DFT results

## Sc3Sn4B (space group I-4m2)
r²SCAN results
net spin moment: 0.00 Bohr magnetons per atom

## ThMn2B2 (space group I4/mmm), (001) surface
r²SCAN results
remark: perhaps lowered by a distortion
surface energy per unit area: 2.24 J m⁻²

## Sr2AuCdSnBi(10-13) surface (space group P3m1)
r2SCAN+rVV10 results
surface energy per unit area: 0.80 J m⁻²

## BiTi2O6 (space group C2/c)
r2SCAN+rVV10 results
calculated Eg^dir: 1.60 eV

## RaCu2O3 (space group I41/amd)
r2SCAN+U results
atomic volume: 14.9 Å³ per atom

## Ac3BiS3 (space group R3c)
r2SCAN+rVV10 results
net spin moment: 0.00 Bohr magnetons per atom

## CuSn2Bi3 (space group P3m1)
r2SCAN+rVV10 results
theoretical density: 9.01 g/cc
formation energy with respect to competing phases: 53 meV/atom
cohesive energy Ec: 3.07 eV/atom
density of states at the Fermi energy: 0.29 per eV per atom

## CuIn2WO4 (space group P-1)
r²SCAN results
atomic volume: 15.7 Å³ per atom